orthorhombic HfNb2B4 (space group Immm, orthorhombic) was studied in DFT (r2SCAN), where its density equals 8.99 g/cm^3, its energy relative to competing phases equals 12 meV per atom, its cohesive energy (E_coh) equals 7.22 eV per atom and its density of states at the Fermi energy equals 0.14 per eV per atom.